an MFM capacitor at V = 0 (film: Pca21 Hf0.5Zr0.5O2 (001), both electrodes: NbN (111) with N termination) (8 cation layers, ordered alloy, rock-salt NbN strained to match the film, abrupt interfaces, single domain, polarization referenced to cubic fluorite) was studied in HSE06 band edges on the r2SCAN+rVV10 line-up (remark: this method missed its lab check; an electrode reconstructed), where its hole barrier height for polarization directed toward the interface equals 1.68 eV.